Calculated properties

We ran r2SCAN+rVV10 on a film of rutile-type IrO2(101) on rhombohedral IrF3(11-20) (remark: this method failed a lab check: work of separation) and found that its work of separation (WoS) is 3.10 J m-2. We ran r2SCAN+rVV10 with HSE06 band edges on Pnma MoO3(100) on P2/c Lu2WO6(100) and found that its valence band discontinuity ΔE_v (positive if higher in MoO3) is -1.72 eV and its conduction band discontinuity ΔE_c (positive if higher in MoO3) is -3.26 eV.